Crystal & Space group & Case & measured & Functional & Remark & Result \\
\hline
Ba1 Br1 Te1 & Immm & - & - & PET-OMAD-S+D3(BJ) (machine-learned potential) & - & average volume per atom 34.8 Å³/atom \\
AlScO3 & P21/m & - & - & r²SCAN & - & lowest zone-center optical phonon frequency (negative if imaginary) 186.9 1/cm; mean phonon thermal conductivity κph at a temperature of 300 K 8.492 W/(m K); directionally averaged lattice thermal conductivity at 300 K without isotope scattering 8.495 W/(m K) \\
HfScCu & I4mm & - & - & r²SCAN & - & ΔEf -0.09 eV atom⁻¹ \\
Ba1 Mg2 Zn2 & I4/mmm & - & - & MS-B86bl & - & average volume per atom 26.6 Å³/atom \\
Mn2 Sc1 Si2 & I4/mmm & - & - & r²SCAN & - & total magnetic moment per atom 0.89 μ_B/atom \\
F6 Li2 Ti1 & P-31m & - & - & HSE & - & calculated energy gap 6.86 eV \\
LuCo4Au & F-43m & - & - & GGA-PBEsol & - & bulk modulus K 180 GPa \\
F6 Ga1 Rb1 Sn1 & P1 & - & - & PET-MAD-S 1.6 (machine-learned potential) & doubtful & average volume per atom 16.1 Å³/atom \\
Pb3 S1 Se1 Te1 & C2/m & - & - & GGA-PBEsol & doubtful: the gap is so narrow that the bands may be inverted & conduction-band effective mass 0.10 m_e \\
As4 Ca4 Cd1 Zn1 & Cm & - & - & r²SCAN & - & average volume per atom 24.6 Å³/atom \\
As3 Li4 P1 Zn4 & Cm & - & - & HSE & - & calculated density 4.595 g/cm^3; average nearest-neighbor distance 2.529 angstrom; length of lattice vector a 15.18 angstrom; b-axis lattice constant 4.121 angstrom; c lattice constant 7.137 angstrom; cell angle beta (conventional cell) 118.0 degrees \\
Al1 Cu1 Pt1 Ta1 & F-43m & - & - & GGA-PBEsol & - & average volume per atom 14.8 Å³/atom \\
F6 Li1 Lu1 Rb2 & Fm-3m & - & - & GGA-PBEsol & - & static dielectric constant ε0 9.2 \\
Ni3 Zr5 & P4/mmm & - & - & EAM (force field) & - & arithmetic mean of the Voigt and Reuss shear moduli 46.20 GPa; E_VRH 122.6 GPa; elastic tensor component C11 152.6 GPa; elastic tensor component C12 91.45 GPa; elastic tensor component C13 105.4 GPa; elastic tensor component C33 158.9 GPa \\
P3 Sb1 Si1 Sn1 Zn2 & P1 & - & - & rev-vdW-DF2 & doubtful: it includes the strain energy of another functional's geometry & ΔEf -0.14 eV atom⁻¹ \\
TaW3 & P4/mmm & - & - & r²SCAN & without LO-TO splitting & top zone-centre optical mode 219 1/cm \\
Al1 As5 Ga2 In2 & I-4m2 & - & - & DFT-LDA & - & average volume per atom 24.3 Å³/atom \\
Cu1 Mo2 Ti3 & P4/mmm & - & - & r²SCAN & - & ΔEf -0.10 eV atom⁻¹ \\
Ge1 Si1 Sn2 & Pmm2 & under biaxial strain of -0.75% in the (001) plane & - & GGA-PBEsol & - & average volume per atom 27.4 Å³/atom \\
Au1 Zn5 & P-62m & - & - & HSE & - & DOS near EF (about ±0.2 eV) 0.144 states/eV per atom \\
In1 K1 S2 & I-4m2 & - & - & DFT-LDA & - & conduction-band effective mass 0.22 m_e \\
Co3 Cu1 Mo2 & R-3m & - & - & PBEsol+DMFT & - & largest screened d-shell local moment in the paramagnetic phase 0.428 Bohr magnetons; maximum instantaneous local moment of a d shell 1.802 Bohr magnetons; quasiparticle mass renormalization 1.548 \\
alpha-Ti & P6_3/mmc & biaxially strained by +2.4% in the (10-10) plane, cell otherwise fixed & - & AM05 & - & DOS near EF (about ±0.2 eV) 1.206 states/eV per atom; mean Fermi speed 2.576 10⁵ m/s; strain energy 13.73 meV/atom; average in-plane stress (tensile positive) 5.921 GPa \\
Co3 Ge1 Y2 & R-3m & - & - & PET-OMat-S (machine-learned potential) & - & bulk modulus K 119 GPa \\
Er1 O2 Sc1 & R-3m & - & - & PBEsol+SOC & - & DOS near EF (about ±0.2 eV) 1.367 states/eV per atom; largest atomic spin magnetic moment 2.515 Bohr magnetons; largest magnitude of the atomic orbital moment μL 4.047 Bohr magnetons \\
SrVP2O8 & C2/m & - & - & GGA-PBEsol & - & arithmetic mean of the Voigt and Reuss shear moduli 49.15 GPa; E_VRH 120.0 GPa; largest atomic spin magnetic moment 0.833 Bohr magnetons; Poisson's ratio (Voigt–Reuss–Hill average) 0.221; speed of sound (longitudinal, polycrystalline) 6.167 km s⁻¹; vt (polycrystal) 3.690 km s⁻¹ \\
Au1 V1 & Pmma & - & - & HSE & - & DOS near EF (about ±0.2 eV) 0.598 states/eV per atom; mean Fermi speed 3.786 10⁵ m/s; arithmetic mean of the Voigt and Reuss shear moduli 56.24 GPa; E_VRH 153.2 GPa; Poisson's ratio (Voigt–Reuss–Hill average) 0.362; speed of sound (longitudinal, polycrystalline) 4.366 km s⁻¹ \\
gamma'-MoC & P63/mmc & at 12 GPa & MoC (NaCl type, Fm-3m) at ambient pressure: band gap = 0 eV (a metal, no gap) & WC & - & calculated energy gap 0.00 eV \\
Al1 As2 In3 Sb2 & P3m1 & +2% axial strain in the [0001] direction & - & PET-OMAD-S (machine-learned potential) & - & strain energy 2.887 meV/atom; uniaxial stress (tension positive) 1.567 GPa \\
Cs2BaZn2Se4 & C2/m & - & - & PET-OMAD-S (machine-learned potential) & - & arithmetic mean of the Voigt and Reuss shear moduli 11.56 GPa; E_VRH 28.29 GPa; Poisson's ratio (Voigt–Reuss–Hill average) 0.224; speed of sound (longitudinal, polycrystalline) 2.594 km s⁻¹; vt (polycrystal) 1.547 km s⁻¹; θD from the mean sound velocity 159.8 K \\
Cu1 Rh2 & I4/mmm & - & - & r²SCAN & - & average volume per atom 13.1 Å³/atom \\
MoCuZn & P4mm & on the lattice of MoIrZn & - & HSE & - & DOS near EF (about ±0.2 eV) 0.333 states/eV per atom \\